Calculated properties

Mg2SnS4 (Pnma), holes | r²SCAN with spin–orbit coupling | Seebeck coefficient at 600 K and a carrier concentration of 1e+18 cm⁻³ 736 μV/K | Seebeck coefficient at 600 K and a carrier concentration of 1e+19 cm⁻³ 538 μV/K | Seebeck coefficient at 600 K and a carrier concentration of 1e+20 cm⁻³ 341 μV/K | Seebeck coefficient at 600 K and a carrier concentration of 1e+21 cm⁻³ 155 μV/K
15R-zinc(II) sulfide, hole carriers | HSE06 with spin–orbit coupling | Seebeck coefficient at 600 K and a carrier concentration of 1e+18 cm⁻³ 652 μV/K | Seebeck coefficient at 600 K and a carrier concentration of 1e+19 cm⁻³ 454 μV/K | Seebeck coefficient at 600 K and a carrier concentration of 1e+20 cm⁻³ 263 μV/K | Seebeck coefficient at 600 K and a carrier concentration of 1e+21 cm⁻³ 108 μV/K
magnesium metasilicate ilmenite, hole carriers | r²SCAN with spin–orbit coupling | Seebeck coefficient at 600 K and a carrier concentration of 1e+18 cm⁻³ 874 μV/K | Seebeck coefficient at 600 K and a carrier concentration of 1e+19 cm⁻³ 676 μV/K | Seebeck coefficient at 600 K and a carrier concentration of 1e+20 cm⁻³ 477 μV/K | Seebeck coefficient at 600 K and a carrier concentration of 1e+21 cm⁻³ 280 μV/K
AlAsO4 (P3121), holes | HSE06 with spin–orbit coupling (remark: The holes are so heavy that they may hop rather than move in bands, which the calculation assumes) | Seebeck coefficient at 600 K and a carrier concentration of 1e+18 cm⁻³ 853 μV/K | Seebeck coefficient at 600 K and a carrier concentration of 1e+19 cm⁻³ 655 μV/K | Seebeck coefficient at 600 K and a carrier concentration of 1e+20 cm⁻³ 457 μV/K | Seebeck coefficient at 600 K and a carrier concentration of 1e+21 cm⁻³ 260 μV/K
BaTiO3 (Amm2), holes | HSE06 with spin–orbit coupling | Seebeck coefficient at 600 K and a carrier concentration of 1e+18 cm⁻³ 779 μV/K | Seebeck coefficient at 600 K and a carrier concentration of 1e+19 cm⁻³ 580 μV/K | Seebeck coefficient at 600 K and a carrier concentration of 1e+20 cm⁻³ 383 μV/K | Seebeck coefficient at 600 K and a carrier concentration of 1e+21 cm⁻³ 190 μV/K
orthorhombic TaLa$_3$O$_7$ (Cmmm), hole carriers | r²SCAN with spin–orbit coupling | Seebeck coefficient at 600 K and a carrier concentration of 1e+18 cm⁻³ 794 μV/K | Seebeck coefficient at 600 K and a carrier concentration of 1e+19 cm⁻³ 596 μV/K | Seebeck coefficient at 600 K and a carrier concentration of 1e+20 cm⁻³ 398 μV/K | Seebeck coefficient at 600 K and a carrier concentration of 1e+21 cm⁻³ 204 μV/K
MgRuSn4 (I4/mcm), holes | r²SCAN with spin–orbit coupling (remark: The undoped crystal's own electrons and holes change the coefficient by 10 μV/K or more up to 10²¹ per cm³ at 300 K, up to 10²¹ at 600 K and up to 10²¹ at 900 K, and the second set's often at heavier doping and lower temperature too. Those values, of which some even have their sign reversed, hang on the overlap, and on giving electrons and holes the same relaxation time. HSE06 gives these bands no gap) | Seebeck coefficient at 600 K and a carrier concentration of 1e+18 cm⁻³ -2 μV/K | Seebeck coefficient at 600 K and a carrier concentration of 1e+19 cm⁻³ -1 μV/K | Seebeck coefficient at 600 K and a carrier concentration of 1e+20 cm⁻³ 1 μV/K | Seebeck coefficient at 600 K and a carrier concentration of 1e+21 cm⁻³ 15 μV/K
monoclinic Sr$_2$Zn(OH)$_6$ (strontium hexahydroxozincate) (P2$_1$/c), hole carriers | r²SCAN with spin–orbit coupling (remark: The holes are so heavy that they may hop rather than move in bands, which the calculation assumes) | Seebeck coefficient at 600 K and a carrier concentration of 1e+18 cm⁻³ 761 μV/K | Seebeck coefficient at 600 K and a carrier concentration of 1e+19 cm⁻³ 562 μV/K | Seebeck coefficient at 600 K and a carrier concentration of 1e+20 cm⁻³ 364 μV/K | Seebeck coefficient at 600 K and a carrier concentration of 1e+21 cm⁻³ 166 μV/K
monoclinic HgMg$_2$Te$_3$ (Cc), hole carriers | r²SCAN with spin–orbit coupling | Seebeck coefficient at 600 K and a carrier concentration of 1e+18 cm⁻³ 612 μV/K | Seebeck coefficient at 600 K and a carrier concentration of 1e+19 cm⁻³ 415 μV/K | Seebeck coefficient at 600 K and a carrier concentration of 1e+20 cm⁻³ 225 μV/K | Seebeck coefficient at 600 K and a carrier concentration of 1e+21 cm⁻³ 77 μV/K
monoclinic As$_2$Te$_5$ (C2/m), n-type conduction | r²SCAN with spin–orbit coupling (remark: The undoped crystal's own electrons and holes change the coefficient by 10 μV/K or more up to 10²⁰ per cm³ at 300 K, up to 10²⁰ at 600 K and up to 10²⁰ at 900 K, and the second set's often at heavier doping and lower temperature too. Those values, of which some even have their sign reversed, hang on the overlap, and on giving electrons and holes the same relaxation time. r2SCAN can close a real gap. HSE06 gives these bands no gap) | Seebeck coefficient at 600 K and a carrier concentration of 1e+18 cm⁻³ -4 μV/K | Seebeck coefficient at 600 K and a carrier concentration of 1e+19 cm⁻³ -12 μV/K | Seebeck coefficient at 600 K and a carrier concentration of 1e+20 cm⁻³ -77 μV/K | Seebeck coefficient at 600 K and a carrier concentration of 1e+21 cm⁻³ -61 μV/K
NaCl-type lanthanum mononitride, hole carriers | r²SCAN with spin–orbit coupling (remark: The undoped crystal's own electrons and holes change the coefficient by 10 μV/K or more up to 10¹⁹ per cm³ at 300 K, up to 10²⁰ at 600 K and up to 10²⁰ at 900 K, and the second set's often at heavier doping and lower temperature too. Those values, of which some even have their sign reversed, hang on the gap, and on giving electrons and holes the same relaxation time. r2SCAN usually makes a gap too narrow. HSE06 gives these bands a gap of 0.65 eV) | Seebeck coefficient at 600 K and a carrier concentration of 1e+18 cm⁻³ -74 μV/K | Seebeck coefficient at 600 K and a carrier concentration of 1e+19 cm⁻³ -33 μV/K | Seebeck coefficient at 600 K and a carrier concentration of 1e+20 cm⁻³ 204 μV/K | Seebeck coefficient at 600 K and a carrier concentration of 1e+21 cm⁻³ 130 μV/K
cubic Ag$_3$AsO$_4$ (silver orthoarsenate) (P-43n), hole carriers | HSE06 with spin–orbit coupling | Seebeck coefficient at 600 K and a carrier concentration of 1e+18 cm⁻³ 748 μV/K | Seebeck coefficient at 600 K and a carrier concentration of 1e+19 cm⁻³ 550 μV/K | Seebeck coefficient at 600 K and a carrier concentration of 1e+20 cm⁻³ 353 μV/K | Seebeck coefficient at 600 K and a carrier concentration of 1e+21 cm⁻³ 164 μV/K
gamma-palladium dichloride (P2$_1$/c), hole carriers | HSE06 with spin–orbit coupling | Seebeck coefficient at 600 K and a carrier concentration of 1e+18 cm⁻³ 661 μV/K | Seebeck coefficient at 600 K and a carrier concentration of 1e+19 cm⁻³ 464 μV/K | Seebeck coefficient at 600 K and a carrier concentration of 1e+20 cm⁻³ 273 μV/K | Seebeck coefficient at 600 K and a carrier concentration of 1e+21 cm⁻³ 132 μV/K
ZnSr$_2$Ge$_2$O$_7$ melilite, n-type conduction | HSE06 with spin–orbit coupling | Seebeck coefficient at 600 K and a carrier concentration of 1e+18 cm⁻³ -466 μV/K | Seebeck coefficient at 600 K and a carrier concentration of 1e+19 cm⁻³ -271 μV/K | Seebeck coefficient at 600 K and a carrier concentration of 1e+20 cm⁻³ -106 μV/K
tetragonal LaCuOTe (lanthanum copper oxytelluride) (P4/nmm), n-type conduction | r²SCAN with spin–orbit coupling | Seebeck coefficient at 600 K and a carrier concentration of 1e+18 cm⁻³ -520 μV/K | Seebeck coefficient at 600 K and a carrier concentration of 1e+19 cm⁻³ -324 μV/K | Seebeck coefficient at 600 K and a carrier concentration of 1e+20 cm⁻³ -150 μV/K | Seebeck coefficient at 600 K and a carrier concentration of 1e+21 cm⁻³ -101 μV/K
monoclinic AlCdCuTe$_3$ (Cm), hole carriers | r²SCAN with spin–orbit coupling (remark: The undoped crystal's own electrons and holes change the coefficient by 10 μV/K or more up to 10¹⁸ per cm³ at 900 K, and the second set's often at heavier doping and lower temperature too. Those values hang on the gap, and on giving electrons and holes the same relaxation time. r2SCAN usually makes a gap too narrow. HSE06 gives these bands a gap of 1.36 eV) | Seebeck coefficient at 600 K and a carrier concentration of 1e+18 cm⁻³ 557 μV/K | Seebeck coefficient at 600 K and a carrier concentration of 1e+19 cm⁻³ 362 μV/K | Seebeck coefficient at 600 K and a carrier concentration of 1e+20 cm⁻³ 188 μV/K | Seebeck coefficient at 600 K and a carrier concentration of 1e+21 cm⁻³ 59 μV/K
γ-Si3N4 (Fd-3m), holes | r²SCAN with spin–orbit coupling | Seebeck coefficient at 600 K and a carrier concentration of 1e+18 cm⁻³ 796 μV/K | Seebeck coefficient at 600 K and a carrier concentration of 1e+19 cm⁻³ 598 μV/K | Seebeck coefficient at 600 K and a carrier concentration of 1e+20 cm⁻³ 400 μV/K | Seebeck coefficient at 600 K and a carrier concentration of 1e+21 cm⁻³ 205 μV/K
trigonal Al$_4$Ga$_2$O$_9$ (P-3c1), hole carriers | r²SCAN with spin–orbit coupling | Seebeck coefficient at 600 K and a carrier concentration of 1e+18 cm⁻³ 810 μV/K | Seebeck coefficient at 600 K and a carrier concentration of 1e+19 cm⁻³ 612 μV/K | Seebeck coefficient at 600 K and a carrier concentration of 1e+20 cm⁻³ 414 μV/K | Seebeck coefficient at 600 K and a carrier concentration of 1e+21 cm⁻³ 219 μV/K
Ca4Bi2Te (I-42d), electrons | r²SCAN with spin–orbit coupling (remark: The undoped crystal's own electrons and holes change the coefficient by 10 μV/K or more up to 10¹⁹ per cm³ at 900 K, and the second set's often at heavier doping and lower temperature too. Those values hang on the gap, and on giving electrons and holes the same relaxation time. r2SCAN usually makes a gap too narrow. HSE06 gives these bands a gap of 1.19 eV) | Seebeck coefficient at 600 K and a carrier concentration of 1e+18 cm⁻³ -770 μV/K | Seebeck coefficient at 600 K and a carrier concentration of 1e+19 cm⁻³ -573 μV/K | Seebeck coefficient at 600 K and a carrier concentration of 1e+20 cm⁻³ -375 μV/K | Seebeck coefficient at 600 K and a carrier concentration of 1e+21 cm⁻³ -184 μV/K
orthorhombic MgSe$_2$O$_5$ (magnesium diselenite) (Pbcn), n-type conduction | HSE06 with spin–orbit coupling | Seebeck coefficient at 600 K and a carrier concentration of 1e+18 cm⁻³ -612 μV/K | Seebeck coefficient at 600 K and a carrier concentration of 1e+19 cm⁻³ -414 μV/K | Seebeck coefficient at 600 K and a carrier concentration of 1e+20 cm⁻³ -222 μV/K | Seebeck coefficient at 600 K and a carrier concentration of 1e+21 cm⁻³ -63 μV/K
tetragonal GaZn$_2$CuTe$_4$ (I-42m), n-type conduction | HSE06 with spin–orbit coupling | Seebeck coefficient at 600 K and a carrier concentration of 1e+18 cm⁻³ -508 μV/K | Seebeck coefficient at 600 K and a carrier concentration of 1e+19 cm⁻³ -314 μV/K | Seebeck coefficient at 600 K and a carrier concentration of 1e+20 cm⁻³ -150 μV/K | Seebeck coefficient at 600 K and a carrier concentration of 1e+21 cm⁻³ -64 μV/K
trigonal ZrBaTeO$_6$ (P-31c), hole carriers | HSE06 with spin–orbit coupling | Seebeck coefficient at 600 K and a carrier concentration of 1e+18 cm⁻³ 766 μV/K | Seebeck coefficient at 600 K and a carrier concentration of 1e+19 cm⁻³ 567 μV/K | Seebeck coefficient at 600 K and a carrier concentration of 1e+20 cm⁻³ 370 μV/K | Seebeck coefficient at 600 K and a carrier concentration of 1e+21 cm⁻³ 176 μV/K
InGeSe (R-3m), holes | HSE06 with spin–orbit coupling | Seebeck coefficient at 600 K and a carrier concentration of 1e+18 cm⁻³ 476 μV/K | Seebeck coefficient at 600 K and a carrier concentration of 1e+19 cm⁻³ 282 μV/K | Seebeck coefficient at 600 K and a carrier concentration of 1e+20 cm⁻³ 116 μV/K
SrCaSb (I4/mmm), electrons | r²SCAN with spin–orbit coupling (remark: The undoped crystal's own electrons and holes change the coefficient by 10 μV/K or more up to 10¹⁸ per cm³ at 300 K, up to 10¹⁹ at 600 K and up to 10²⁰ at 900 K, and the second set's often at heavier doping and lower temperature too. Those values hang on the gap, and on giving electrons and holes the same relaxation time. r2SCAN usually makes a gap too narrow. HSE06 gives these bands a gap of 0.59 eV) | Seebeck coefficient at 600 K and a carrier concentration of 1e+18 cm⁻³ -241 μV/K | Seebeck coefficient at 600 K and a carrier concentration of 1e+19 cm⁻³ -290 μV/K | Seebeck coefficient at 600 K and a carrier concentration of 1e+20 cm⁻³ -259 μV/K | Seebeck coefficient at 600 K and a carrier concentration of 1e+21 cm⁻³ -91 μV/K